Computed values

tetragonal Sc4RuPd3 (P4/mmm) / SevenNet-0 (machine-learned potential) / elastic constant C44 17.74 GPa / Poisson's ratio (Hill average) 0.440 / longitudinal speed of sound in a polycrystal 4.558 km/s / transverse speed of sound in a polycrystal 1.496 km/s / elastic Debye temperature 194.0 K
tetragonal Ir12CoRu2 (I4/m) / PET-OMat-S (machine-learned potential) / elastic constant C44 246.1 GPa / highest zone-centre vibration of the computed cell 210.2 cm⁻¹ / energy of mixing from Ir4Co and Ir4Ru in the I4/m structure 5.770 meV/atom / Poisson's ratio (Hill average) 0.232 / longitudinal speed of sound in a polycrystal 5.438 km/s / transverse speed of sound in a polycrystal 3.214 km/s
trigonal WMoCrC3 (P3m1) / MACE-MPA-0 (machine-learned potential) / elastic constant C44 116.4 GPa / Poisson's ratio (Hill average) 0.304 / longitudinal speed of sound in a polycrystal 7.274 km/s / transverse speed of sound in a polycrystal 3.860 km/s / elastic Debye temperature 601.2 K
Ti4TaN4 (I4/m) / MACE-MPA-0 (machine-learned potential) / elastic constant C44 124.8 GPa / Poisson's ratio (Hill average) 0.251 / longitudinal speed of sound in a polycrystal 7.619 km/s / transverse speed of sound in a polycrystal 4.391 km/s / elastic Debye temperature 657.5 K
LiCrSe2 (R-3m) / PBEsol / elastic constant C44 26.87 GPa / largest spin moment on one atom 2.934 μB / Poisson's ratio (Hill average) 0.251 / longitudinal speed of sound in a polycrystal 4.444 km/s / transverse speed of sound in a polycrystal 2.562 km/s / elastic Debye temperature 324.2 K
MgLaPd2Zn (I-4m2) / PET-OMat-S (machine-learned potential) / elastic constant C44 16.02 GPa / Poisson's ratio (Hill average) 0.408 / longitudinal speed of sound in a polycrystal 3.627 km/s / transverse speed of sound in a polycrystal 1.430 km/s / elastic Debye temperature 175.8 K
tetragonal ZrW2MoN2 (P4mm) / PET-OMat-S (machine-learned potential) / elastic constant C44 21.21 GPa / Poisson's ratio (Hill average) 0.409
tetragonal Ni9Si2Sb (P4/mmm) / PET-OMat-S (machine-learned potential) / elastic constant C44 103.5 GPa / Poisson's ratio (Hill average) 0.305
MgScCu2Ga2 (P-3m1) / PET-OMat-S (machine-learned potential) / elastic constant C44 32.30 GPa / Poisson's ratio (Hill average) 0.257 / longitudinal speed of sound in a polycrystal 4.910 km/s / transverse speed of sound in a polycrystal 2.808 km/s / elastic Debye temperature 366.1 K
trigonal In5AlN3As3 (P31m) / PET-OMAD-S (machine-learned potential) / elastic constant C44 25.21 GPa / highest zone-centre vibration of the computed cell 502.3 cm⁻¹ / Poisson's ratio (Hill average) 0.371 / Vickers hardness (empirical estimate) 3.269 GPa / longitudinal speed of sound in a polycrystal 4.211 km/s / transverse speed of sound in a polycrystal 1.909 km/s
trigonal PbRu2O6 (P-31m) / PBEsol / elastic constant C44 43.35 GPa / Poisson's ratio (Hill average) 0.304 / longitudinal speed of sound in a polycrystal 4.666 km/s / transverse speed of sound in a polycrystal 2.477 km/s / elastic Debye temperature 348.7 K
rhombohedral SrCaRhGa (R3m) / PET-OMAD-S (machine-learned potential) / elastic constant C44 14.30 GPa / Poisson's ratio (Hill average) 0.312 / longitudinal speed of sound in a polycrystal 3.695 km/s / transverse speed of sound in a polycrystal 1.930 km/s / elastic Debye temperature 207.0 K
AlB2-type yttrium diboride (P6/mmm) / PET-OMat-S (machine-learned potential) / elastic constant C44 163.5 GPa / Poisson's ratio (Hill average) 0.130 / longitudinal speed of sound in a polycrystal 8.271 km/s / transverse speed of sound in a polycrystal 5.395 km/s / elastic Debye temperature 767.2 K
rhombohedral Pd3AuSn2Sb6 (R-3) / PET-OMAD-S (machine-learned potential) / elastic constant C44 28.01 GPa / Poisson's ratio (Hill average) 0.361 / longitudinal speed of sound in a polycrystal 3.703 km/s / transverse speed of sound in a polycrystal 1.725 km/s / elastic Debye temperature 203.2 K
trigonal CoAuIn3 (P3m1) / PET-OMat-S (machine-learned potential) / elastic constant C44 33.71 GPa / Poisson's ratio (Hill average) 0.338 / longitudinal speed of sound in a polycrystal 3.539 km/s / transverse speed of sound in a polycrystal 1.753 km/s / elastic Debye temperature 214.9 K
Nb4AlB (P4/mcc) / MACE-MPA-0 (machine-learned potential) / elastic constant C44 112.5 GPa / Poisson's ratio (Hill average) 0.321 / longitudinal speed of sound in a polycrystal 6.556 km/s / transverse speed of sound in a polycrystal 3.370 km/s / elastic Debye temperature 447.1 K
hexagonal V4AuAlC2 (P-6m2) / PET-MAD-S 1.6 (machine-learned potential) / elastic constant C44 110.1 GPa / Poisson's ratio (Hill average) 0.243 / longitudinal speed of sound in a polycrystal 6.283 km/s / transverse speed of sound in a polycrystal 3.658 km/s / elastic Debye temperature 526.8 K
trigonal RbFeO6I (P312) / PBEsol / elastic constant C44 13.95 GPa / largest spin moment on one atom 1.638 μB / Poisson's ratio (Hill average) 0.294 / longitudinal speed of sound in a polycrystal 4.616 km/s / transverse speed of sound in a polycrystal 2.493 km/s / elastic Debye temperature 332.8 K
tetragonal AgSn4 (P4/nbm) / PET-MAD-S 1.6 (machine-learned potential) / elastic constant C44 11.38 GPa / Poisson's ratio (Hill average) 0.404 / longitudinal speed of sound in a polycrystal 2.906 km/s / transverse speed of sound in a polycrystal 1.168 km/s / elastic Debye temperature 133.4 K
trigonal InSiCN (P3m1) / r²SCAN / elastic constant C44 77.76 GPa / Poisson's ratio (Hill average) 0.251 / longitudinal speed of sound in a polycrystal 7.535 km/s / transverse speed of sound in a polycrystal 4.347 km/s / elastic Debye temperature 617.2 K
rhombohedral MgAl2SnO6 (R3) / r²SCAN / elastic constant C44 110.6 GPa / Poisson's ratio (Hill average) 0.255 / longitudinal speed of sound in a polycrystal 8.535 km/s / transverse speed of sound in a polycrystal 4.894 km/s / elastic Debye temperature 759.0 K
tetragonal Fe2AgAl3 (P4/mmm) / MACE-MPA-0 (machine-learned potential) / elastic constant C44 79.27 GPa / Poisson's ratio (Hill average) 0.297 / longitudinal speed of sound in a polycrystal 5.839 km/s / transverse speed of sound in a polycrystal 3.135 km/s / elastic Debye temperature 442.4 K
trigonal BaCo2F6 (P-31m) / PBEsol / elastic constant C44 29.74 GPa / largest spin moment on one atom 2.627 μB / Poisson's ratio (Hill average) 0.381 / longitudinal speed of sound in a polycrystal 4.508 km/s / transverse speed of sound in a polycrystal 1.977 km/s / elastic Debye temperature 267.9 K
tetragonal Fe2PtNi (I-4m2) / PET-OMat-S (machine-learned potential) / elastic constant C44 92.46 GPa / Poisson's ratio (Hill average) 0.336 / longitudinal speed of sound in a polycrystal 4.705 km/s / transverse speed of sound in a polycrystal 2.341 km/s / elastic Debye temperature 335.4 K
rhombohedral Sc3Cu7Zn2 (R-3m) / MACE-MPA-0 (machine-learned potential) / elastic constant C44 34.90 GPa / Poisson's ratio (Hill average) 0.331
tetragonal Ti3RuPd4 (P4/mmm) / PET-OMAD-S (machine-learned potential) / elastic constant C44 70.70 GPa / Poisson's ratio (Hill average) 0.361 / longitudinal speed of sound in a polycrystal 5.199 km/s / transverse speed of sound in a polycrystal 2.427 km/s / elastic Debye temperature 331.9 K
HfPt2Cu (I4/mmm) / PET-MAD-S 1.6 (machine-learned potential) / elastic constant C44 78.80 GPa / Poisson's ratio (Hill average) 0.331 / longitudinal speed of sound in a polycrystal 3.998 km/s / transverse speed of sound in a polycrystal 2.011 km/s / elastic Debye temperature 269.8 K
tetragonal Ca2AgInSe4 (I-42m) / PBEsol / elastic constant C44 2.74 GPa / highest zone-centre vibration of the computed cell 220.7 cm⁻¹ / Poisson's ratio (Hill average) 0.450 / longitudinal speed of sound in a polycrystal 3.378 km/s / transverse speed of sound in a polycrystal 1.020 km/s / elastic Debye temperature 110.4 K
tetragonal LiSrBi (P4/nmm) / PET-MAD-S 1.6 (machine-learned potential) / elastic constant C44 31.51 GPa / Poisson's ratio (Hill average) 0.156 / longitudinal speed of sound in a polycrystal 3.281 km/s / transverse speed of sound in a polycrystal 2.094 km/s / elastic Debye temperature 222.1 K
Ni6Ge2Si (P-62m) / MACE-MPA-0 (machine-learned potential) / elastic constant C44 91.76 GPa / Poisson's ratio (Hill average) 0.340 / longitudinal speed of sound in a polycrystal 5.647 km/s / transverse speed of sound in a polycrystal 2.778 km/s / elastic Debye temperature 410.0 K
RhIr3 (Fmmm) / MACE-MPA-0 (machine-learned potential) / elastic constant C44 246.3 GPa / Poisson's ratio (Hill average) 0.276 / longitudinal speed of sound in a polycrystal 5.914 km/s / transverse speed of sound in a polycrystal 3.289 km/s / elastic Debye temperature 449.6 K
Cd2Zn3S2Te3 (R3m) / PET-OMat-S (machine-learned potential) / elastic constant C44 13.88 GPa / Poisson's ratio (Hill average) 0.327 / longitudinal speed of sound in a polycrystal 3.651 km/s / transverse speed of sound in a polycrystal 1.853 km/s / elastic Debye temperature 203.2 K